Computed values

* Li$_{2}$LaGaO$_{4}$ (space group I$\bar{4}$2m): r2SCAN+D3(BJ)-ATM formation energy -2.7 eV/atom
* ZrAsSe (space group Immm): DFT (LDA) formation energy -1.2 eV/atom
* Ti$_{3}$Ru$_{2}$Ga (space group P4/mmm): vdW-DF-cx formation energy -0.6 eV/atom
* rhombohedral Ba1 O6 Se2 Sr1 (space group No. 148): DFT-PBEsol formation energy -1.9 eV/atom
* CuAuGaBO$_{4}$ (space group I$\bar{4}$): r2SCAN+D4 formation energy -1.3 eV/atom
* KLiMg$_{3}$O$_{4}$ (space group Cm): SevenNet-0+D3(BJ) (machine-learned potential) formation energy -2.4 eV/atom
* LiCdInSe$_{3}$ (space group Cm): MACE-MPA-0 (machine-learned potential) formation energy -0.8 eV/atom
* Zn$_{2}$Sc$_{2}$Zr (space group I4/mmm): TM formation energy -0.1 eV/atom
* Cu$_{2}$ZnSiTe$_{4}$ (space group I$\bar{4}$): r2SCAN+rVV10 formation energy -0.2 eV/atom
* AuCuS (space group Cmcm): WC formation energy 0.0 eV/atom
* Cu$_{2}$TeBr$_{6}$ (space group R$\bar{3}$): r2SCAN+D3(BJ) formation energy -0.5 eV/atom
* In$_{4}$AlSb$_{3}$As$_{2}$ (space group Imm2): WC (remark: doubtful: it includes the strain energy of another functional's geometry) formation energy -0.1 eV/atom